Relaxed structures from a DFT study of Te on P's site at the Ga core of the Lomer edge dislocation in GaP (F-43m)

They can include metastable forms and reference structures, such as a clean host or a free molecule. Learned potentials proposed many of the starting structures, and made any amorphous part.

The defect in the dipole's cell (Ga280P279Te, charge +1), relaxed in r2SCAN:
560
Lattice="19.1433 -19.3605 -1.9294 19.1434 19.3605 1.9258 0 0 15.4207" pbc="T T T"
Ga 19.154 -17.304 -0.002
P 17.356 -15.867 -0.002
P 21.169 -15.92 -0.001
Ga 19.65 -11.77 -0.001
Ga 23.485 -11.8 0.002
Ga 15.905 -11.667 -0.001
Ga 12.145 -11.503 -0.001
P 21.588 -10.387 -0.001
P 25.481 -10.447 0.003
P 10.207 -10.25 -0.001
P 14.075 -10.257 -0.001
P 17.817 -10.334 -0.001
Ga 8.295 -6.413 -0.001
Ga 12.119 -6.413 -0.001
Ga 15.874 -6.311 -0.001
Ga 19.6 -6.226 -0.002
Ga 23.454 -6.209 -0.002
Ga 27.38 -6.124 -0.001
Ga 31.321 -6.124 -0.001
P 10.207 -5.157 0
P 6.457 -5.024 0
P 13.957 -5.024 -0.001
P 17.666 -4.848 0
P 21.475 -4.831 -0.002
P 25.358 -4.772 -0.002
P 33.343 -4.772 -0.003
P 29.351 -4.657 -0.003
Ga 8.992 -1.193 -0.006
Ga 11.421 -1.193 -0.005
Ga 5.266 -0.833 0.018
Ga 15.148 -0.832 0.017
Ga 1.441 -0.725 0.001
Ga 18.973 -0.725 0
Ga 22.846 -0.674 -0.002
Ga 35.855 -0.673 -0.003
Ga 26.789 -0.576 -0.002
Ga 31.912 -0.576 -0.003
P 7.359 0.461 0.046
P 13.053 0.461 0.046
P 18.779 -18.649 1.926
Ga 21.387 -14.552 1.927
Ga 17.577 -14.507 1.926
P 23.398 -13.199 1.926
P 19.537 -13.138 1.926
P 15.833 -12.992 1.926
Ga 10.207 -8.961 1.927
Ga 14.067 -8.965 1.926
Ga 17.822 -8.996 1.927
Ga 21.597 -8.998 1.926
Ga 25.481 -9.016 1.93
Ga 29.351 -9.026 1.929
P 8.273 -7.701 1.927
P 12.141 -7.701 1.927
P 15.946 -7.624 1.927
P 19.691 -7.592 1.927
P 23.529 -7.611 1.926
P 27.417 -7.561 1.926
Ga 10.207 -3.88 1.928
Ga 6.575 -3.718 1.927
Ga 13.839 -3.718 1.927
Ga 17.485 -3.498 1.931
Ga 21.297 -3.457 1.926
Ga 25.229 -3.373 1.925
Ga 33.472 -3.373 1.925
Ga 29.351 -3.223 1.925
P 8.449 -2.426 1.926
P 11.964 -2.426 1.927
P 4.897 -2.15 1.944
P 15.517 -2.15 1.943
P 19.297 -2.071 1.928
P 23.153 -2.035 1.926
P 35.548 -2.035 1.925
P 27.157 -1.928 1.925
P 31.544 -1.928 1.925
Ga 7.821 1.838 1.939
Ga 12.593 1.838 1.939
Ga 3.859 2.005 1.93
Ga 16.556 2.005 1.928
Ga 20.404 2.056 1.926
Ga 24.183 2.118 1.925
Ga 34.519 2.119 1.924
Ga 27.702 2.577 1.925
Ga 31 2.577 1.925
P 5.965 3.332 1.935
P 14.449 3.332 1.935
P 18.388 3.441 1.927
P 22.202 3.493 1.926
P 25.761 3.774 1.925
P 32.941 3.774 1.924
P 29.351 4.124 1.925
Ga 8.256 7.442 1.947
Ga 12.159 7.442 1.947
Ga 16.073 7.559 1.931
Ga 19.908 7.59 1.927
Ga 23.653 7.693 1.926
Ga 27.413 7.857 1.925
P 10.207 8.889 1.931
P 14.076 8.914 1.932
P 17.97 8.973 1.927
P 21.741 9.026 1.926
P 25.482 9.103 1.926
Ga 23.683 13.05 1.926
Ga 19.958 13.134 1.926
Ga 16.104 13.151 1.927
P 18.083 14.53 1.926
P 21.891 14.512 1.927
P 10.207 2.989 1.962
Ga 19.16 -17.303 3.853
P 17.359 -15.867 3.853
P 21.176 -15.92 3.853
Ga 19.652 -11.771 3.853
Ga 23.488 -11.801 3.852
Ga 15.905 -11.668 3.854
Ga 12.145 -11.504 3.854
P 25.488 -10.453 3.852
P 21.59 -10.388 3.852
P 10.207 -10.251 3.854
P 14.075 -10.258 3.854
P 17.818 -10.335 3.853
Ga 8.296 -6.413 3.855
Ga 12.118 -6.412 3.855
Ga 15.872 -6.31 3.854
Ga 19.599 -6.226 3.855
Ga 23.452 -6.206 3.853
Ga 27.38 -6.123 3.853
Ga 31.321 -6.123 3.853
P 10.207 -5.156 3.856
P 6.459 -5.023 3.855
P 13.955 -5.023 3.855
P 17.664 -4.848 3.858
P 21.473 -4.829 3.854
P 25.358 -4.771 3.853
P 33.344 -4.771 3.853
P 29.351 -4.655 3.853
Ga 8.996 -1.188 3.854
Ga 11.418 -1.188 3.854
Ga 5.311 -0.796 3.858
Ga 15.103 -0.795 3.857
Ga 1.455 -0.72 3.856
Ga 18.959 -0.72 3.854
Ga 22.839 -0.672 3.853
Ga 35.862 -0.671 3.852
Ga 26.787 -0.575 3.853
Ga 31.915 -0.575 3.852
P 7.418 0.512 3.859
P 12.995 0.512 3.858
P 3.508 0.661 3.858
P 16.905 0.662 3.856
P 20.779 0.711 3.854
P 24.663 0.785 3.853
P 34.039 0.786 3.852
P 28.231 1.296 3.852
P 30.47 1.297 3.852
Ga 10.207 4.462 3.88
Ga 6.143 4.722 3.861
Ga 14.272 4.722 3.861
Ga 18.17 4.808 3.855
Ga 21.981 4.853 3.854
Ga 25.662 5.095 3.853
Ga 33.04 5.095 3.852
Ga 29.351 5.37 3.852
P 8.243 5.974 3.858
P 12.171 5.974 3.858
P 16.159 6.161 3.855
P 20.021 6.222 3.854
P 23.725 6.368 3.853
P 27.419 6.575 3.853
P 31.283 6.575 3.852
Ga 14.077 10.344 3.859
Ga 17.96 10.362 3.855
Ga 21.735 10.365 3.854
Ga 25.491 10.395 3.853
P 16.029 11.75 3.856
P 23.611 11.736 3.853
P 12.141 11.799 3.856
P 19.866 11.768 3.854
Ga 18.261 15.904 3.854
Ga 22.072 15.862 3.859
P 20.26 17.289 3.856
P 18.779 -18.649 5.78
Ga 21.387 -14.552 5.779
Ga 17.577 -14.507 5.78
P 23.398 -13.2 5.779
P 19.537 -13.138 5.78
P 15.833 -12.992 5.781
Ga 10.207 -8.962 5.782
Ga 14.066 -8.966 5.781
Ga 17.822 -8.996 5.781
Ga 21.598 -8.999 5.779
Ga 25.481 -9.016 5.775
Ga 29.351 -9.026 5.776
P 8.273 -7.702 5.782
P 12.14 -7.701 5.781
P 15.946 -7.624 5.781
P 19.692 -7.594 5.78
P 23.529 -7.611 5.779
P 27.417 -7.561 5.779
Ga 10.207 -3.876 5.782
Ga 6.576 -3.716 5.782
Ga 13.838 -3.715 5.782
Ga 17.473 -3.488 5.781
Ga 21.293 -3.455 5.781
Ga 25.228 -3.372 5.78
Ga 33.474 -3.372 5.78
Ga 29.351 -3.223 5.78
P 8.449 -2.423 5.782
P 11.965 -2.424 5.782
P 4.912 -2.133 5.782
P 15.502 -2.133 5.781
P 19.292 -2.069 5.781
P 23.15 -2.034 5.781
P 35.551 -2.034 5.779
P 27.156 -1.928 5.78
P 31.546 -1.928 5.78
Ga 7.849 1.835 5.782
Ga 12.565 1.835 5.782
Ga 3.874 2.012 5.782
Ga 16.541 2.012 5.781
Ga 20.398 2.057 5.781
Ga 24.18 2.118 5.781
Ga 34.521 2.119 5.779
Ga 27.702 2.577 5.78
Ga 31 2.577 5.78
P 10.207 2.982 5.782
P 5.982 3.331 5.782
P 14.432 3.331 5.782
P 18.382 3.44 5.781
P 22.199 3.492 5.781
P 25.76 3.773 5.78
P 32.942 3.774 5.78
P 29.351 4.123 5.78
Ga 8.264 7.425 5.782
Ga 12.15 7.425 5.782
Ga 16.07 7.559 5.781
Ga 19.907 7.589 5.781
Ga 23.653 7.692 5.78
Ga 27.413 7.856 5.78
P 10.207 8.885 5.782
P 14.07 8.907 5.782
P 17.968 8.971 5.781
P 21.74 9.025 5.78
P 25.482 9.102 5.78
Ga 19.959 13.134 5.783
Ga 23.685 13.05 5.781
Ga 16.106 13.154 5.782
P 18.085 14.531 5.782
P 21.893 14.512 5.786
Ga 19.154 -17.304 7.708
P 17.356 -15.867 7.708
P 21.169 -15.92 7.707
Ga 19.65 -11.77 7.707
Ga 23.485 -11.801 7.703
Ga 15.904 -11.667 7.708
Ga 12.145 -11.503 7.709
P 21.588 -10.387 7.707
P 25.481 -10.447 7.702
P 10.207 -10.251 7.709
P 14.075 -10.257 7.709
P 17.817 -10.335 7.708
Ga 8.295 -6.413 7.709
Ga 12.118 -6.412 7.708
Ga 15.872 -6.31 7.708
Ga 19.599 -6.227 7.706
Ga 23.453 -6.209 7.707
Ga 27.38 -6.124 7.706
Ga 31.321 -6.124 7.706
P 10.207 -5.156 7.708
P 6.459 -5.023 7.709
P 13.955 -5.023 7.708
P 17.665 -4.848 7.704
P 21.474 -4.831 7.707
P 25.358 -4.771 7.707
P 33.343 -4.772 7.707
P 29.351 -4.657 7.707
Ga 8.996 -1.187 7.71
Ga 11.418 -1.188 7.71
Ga 5.311 -0.796 7.707
Ga 15.103 -0.795 7.706
Ga 1.455 -0.72 7.71
Ga 18.959 -0.72 7.708
Ga 22.839 -0.672 7.708
Ga 35.862 -0.672 7.707
Ga 26.787 -0.575 7.708
Ga 31.915 -0.575 7.707
P 7.418 0.512 7.705
P 12.995 0.512 7.705
P 3.508 0.662 7.708
P 16.905 0.662 7.706
P 20.779 0.711 7.708
P 24.663 0.785 7.708
P 34.039 0.786 7.707
P 28.231 1.296 7.707
P 30.47 1.297 7.708
Ga 10.207 4.462 7.684
Ga 6.143 4.722 7.702
Ga 14.272 4.721 7.702
Ga 18.17 4.808 7.707
Ga 21.982 4.853 7.708
Ga 25.662 5.095 7.708
Ga 33.04 5.096 7.707
Ga 29.351 5.37 7.707
P 8.243 5.974 7.705
P 12.171 5.974 7.705
P 16.159 6.161 7.708
P 20.021 6.222 7.708
P 23.725 6.368 7.708
P 27.419 6.575 7.708
P 31.282 6.575 7.707
Ga 14.077 10.344 7.704
Ga 17.96 10.361 7.708
Ga 21.736 10.364 7.708
Ga 25.491 10.394 7.708
P 16.029 11.749 7.708
P 23.612 11.736 7.708
P 12.141 11.799 7.708
P 19.866 11.766 7.708
Ga 18.265 15.906 7.709
Ga 22.084 15.873 7.709
P 20.266 17.292 7.709
P 18.768 -18.651 9.635
Ga 21.38 -14.553 9.633
Ga 17.573 -14.507 9.635
P 23.393 -13.196 9.633
P 19.533 -13.136 9.635
P 15.831 -12.991 9.636
Ga 10.207 -8.961 9.637
Ga 14.067 -8.965 9.636
Ga 17.823 -8.996 9.636
Ga 21.598 -8.999 9.635
Ga 25.483 -9.02 9.634
Ga 29.351 -9.024 9.63
P 8.273 -7.701 9.637
P 12.141 -7.701 9.636
P 15.947 -7.624 9.636
P 19.692 -7.593 9.635
P 23.531 -7.614 9.635
P 27.417 -7.562 9.634
Ga 10.207 -3.88 9.636
Ga 6.575 -3.719 9.636
Ga 13.839 -3.718 9.636
Ga 17.485 -3.498 9.63
Ga 21.297 -3.457 9.635
Ga 25.23 -3.373 9.635
Ga 33.472 -3.374 9.634
Ga 29.351 -3.224 9.635
P 8.449 -2.426 9.636
P 11.964 -2.426 9.637
P 4.896 -2.151 9.62
P 15.517 -2.15 9.619
P 19.297 -2.072 9.634
P 23.153 -2.035 9.635
P 35.548 -2.035 9.634
P 27.157 -1.929 9.635
P 31.544 -1.929 9.634
Ga 7.821 1.838 9.625
Ga 12.593 1.838 9.624
Ga 3.858 2.005 9.635
Ga 16.556 2.005 9.634
Ga 20.404 2.056 9.636
Ga 24.183 2.118 9.636
Ga 34.519 2.119 9.634
Ga 27.702 2.577 9.635
Ga 31 2.577 9.635
P 10.206 2.989 9.602
P 5.965 3.332 9.629
P 14.448 3.332 9.629
P 18.388 3.441 9.635
P 22.202 3.493 9.636
P 25.761 3.774 9.635
P 32.941 3.774 9.635
P 29.351 4.124 9.635
Ga 8.255 7.442 9.617
Ga 12.159 7.442 9.616
Ga 16.073 7.559 9.632
Ga 19.908 7.59 9.635
Ga 23.653 7.692 9.635
Ga 27.413 7.857 9.635
P 10.207 8.888 9.633
P 14.076 8.913 9.631
P 17.97 8.972 9.636
P 21.741 9.026 9.635
P 25.482 9.103 9.635
Ga 23.685 13.05 9.635
Ga 19.958 13.133 9.634
Ga 16.104 13.151 9.636
P 18.084 14.53 9.636
P 21.892 14.511 9.631
Ga 10.208 4.589 11.38
Ga 5.265 -0.833 11.546
Ga 15.147 -0.832 11.546
P 7.359 0.461 11.517
P 13.053 0.462 11.518
Ga 6.126 4.717 11.545
Ga 14.289 4.716 11.545
P 8.222 5.998 11.549
P 12.194 5.998 11.549
Ga 19.135 -17.307 11.564
P 17.345 -15.865 11.563
P 21.137 -15.914 11.563
Ga 19.65 -11.77 11.563
Ga 23.487 -11.802 11.563
Ga 15.905 -11.667 11.564
Ga 12.145 -11.503 11.564
P 25.488 -10.455 11.563
P 21.589 -10.388 11.563
P 10.207 -10.25 11.564
P 14.075 -10.257 11.564
P 17.817 -10.334 11.564
Ga 8.294 -6.413 11.564
Ga 12.119 -6.413 11.564
Ga 15.874 -6.311 11.564
Ga 19.6 -6.227 11.563
Ga 23.454 -6.209 11.563
Ga 27.381 -6.124 11.563
Ga 31.321 -6.125 11.562
P 10.207 -5.157 11.564
P 6.457 -5.024 11.564
P 13.957 -5.024 11.564
P 17.666 -4.848 11.562
P 21.475 -4.831 11.563
P 25.359 -4.772 11.562
P 33.342 -4.773 11.562
P 29.351 -4.657 11.562
Ga 8.992 -1.193 11.569
Ga 11.421 -1.193 11.569
Ga 1.441 -0.725 11.564
Ga 18.973 -0.725 11.562
Ga 22.846 -0.674 11.563
Ga 35.855 -0.673 11.562
Ga 26.789 -0.576 11.563
Ga 31.912 -0.576 11.562
P 3.488 0.654 11.56
P 16.925 0.655 11.559
P 20.789 0.709 11.562
P 24.668 0.784 11.563
P 34.034 0.785 11.561
P 28.232 1.296 11.562
P 30.47 1.297 11.562
Ga 18.178 4.808 11.561
Ga 21.985 4.853 11.563
Ga 25.663 5.095 11.563
Ga 33.038 5.096 11.562
Ga 29.351 5.37 11.562
P 16.165 6.164 11.562
P 20.025 6.224 11.563
P 23.727 6.369 11.563
P 27.419 6.576 11.563
P 31.282 6.576 11.562
Ga 14.074 10.34 11.563
Ga 17.96 10.361 11.563
Ga 21.735 10.364 11.563
Ga 25.491 10.395 11.563
P 16.027 11.746 11.564
P 23.611 11.736 11.563
P 12.141 11.798 11.564
P 19.866 11.767 11.563
Ga 18.26 15.903 11.563
Ga 22.072 15.862 11.558
P 20.26 17.289 11.561
P 18.768 -18.651 13.493
Ga 21.38 -14.553 13.494
Ga 17.573 -14.507 13.492
P 23.393 -13.196 13.493
P 19.533 -13.136 13.492
P 15.831 -12.991 13.492
Ga 10.207 -8.961 13.492
Ga 14.067 -8.965 13.492
Ga 17.823 -8.996 13.492
Ga 21.598 -8.999 13.491
Ga 25.484 -9.02 13.491
Ga 29.351 -9.024 13.495
P 8.273 -7.701 13.492
P 12.141 -7.701 13.492
P 15.947 -7.624 13.492
P 19.692 -7.593 13.491
P 23.531 -7.613 13.49
P 27.417 -7.562 13.491
Ga 10.207 -3.882 13.492
Ga 6.57 -3.721 13.492
Ga 13.844 -3.72 13.492
Ga 17.484 -3.496 13.491
Ga 21.298 -3.458 13.491
Ga 25.231 -3.374 13.49
Ga 33.471 -3.374 13.49
Ga 29.351 -3.224 13.49
P 8.447 -2.43 13.492
P 11.967 -2.429 13.492
P 4.897 -2.147 13.493
P 15.516 -2.146 13.491
P 19.299 -2.073 13.491
P 23.155 -2.036 13.491
P 35.546 -2.036 13.49
P 27.158 -1.929 13.49
P 31.544 -1.929 13.49
Ga 7.5 1.68 13.492
Ga 12.909 1.683 13.493
Ga 3.803 1.998 13.493
Ga 16.611 1.999 13.491
Ga 20.422 2.054 13.491
Ga 24.19 2.117 13.491
Ga 34.512 2.118 13.489
Ga 27.704 2.577 13.49
Ga 30.998 2.577 13.49
Te 10.207 2.88 13.492
P 5.881 3.358 13.492
P 14.532 3.357 13.492
P 18.42 3.446 13.492
P 22.213 3.494 13.491
P 25.764 3.775 13.491
P 32.937 3.775 13.49
P 29.351 4.125 13.49
Ga 8.271 7.436 13.491
Ga 12.144 7.436 13.493
Ga 16.071 7.558 13.492
Ga 19.908 7.589 13.491
Ga 23.653 7.693 13.491
Ga 27.413 7.857 13.491
P 10.207 8.892 13.492
P 14.07 8.905 13.492
P 17.968 8.971 13.492
P 21.74 9.026 13.491
P 25.482 9.103 13.491
Ga 23.683 13.049 13.49
Ga 19.957 13.133 13.491
Ga 16.104 13.151 13.492
P 18.082 14.529 13.491
P 21.891 14.512 13.489
P 3.488 0.654 15.425
P 16.925 0.655 15.424
P 20.79 0.709 15.42
P 24.668 0.784 15.419
P 34.034 0.785 15.418
P 28.232 1.296 15.418
P 30.47 1.297 15.418
Ga 6.126 4.716 15.439
Ga 14.289 4.716 15.439
Ga 18.178 4.808 15.422
Ga 21.985 4.853 15.419
Ga 25.663 5.095 15.418
Ga 33.038 5.096 15.418
Ga 29.351 5.37 15.418
P 8.221 5.998 15.435
P 12.193 5.998 15.435
P 16.165 6.164 15.422
P 20.025 6.224 15.42
P 23.727 6.37 15.419
P 27.419 6.576 15.418
P 31.282 6.576 15.418
Ga 14.074 10.34 15.421
Ga 17.959 10.361 15.42
Ga 21.735 10.364 15.419
Ga 25.49 10.395 15.418
P 16.027 11.747 15.419
P 23.61 11.737 15.418
P 12.141 11.798 15.42
P 19.865 11.767 15.419
Ga 18.259 15.903 15.419
Ga 22.073 15.863 15.419
P 20.258 17.288 15.419
Ga 10.207 4.59 15.604
